gas-phase dissociative electron attachment e⁻ + SiF4(PMe3) → SiF3(PMe3)⁻ (as loosely held pieces) + F
functional: B2GP-PLYP-D3(BJ)//ωB97X-D3(BJ)
remark: not checked against measurements
thermodynamic threshold energy at 0 K: 4.47 eV